Computed values

TlLiCl4 in C2/m, atomically thin sheet, layer number N = 1 by HISS => electron affinity 5.29 eV
SrNiGe2 in R-3m, neutral Sr vacancy, 32-atom cell by MS-B86bl => density of states within about 0.4 eV of the Fermi energy 0.401 states/eV per atom
TiSiSb in P4/nmm, (100) face, 7.2 Å thick by r²SCAN+D3(BJ)-ATM => workfunction 4.29 eV
AgAu5Sc6, (010)-oriented slab, t_film ≈ 7 Å, surface ∥ parent {110}_cubic, outermost Au → Pd by mBEEF (remark: doubtful) => density of states within about 0.2 eV of the Fermi energy 0.584 states/eV per atom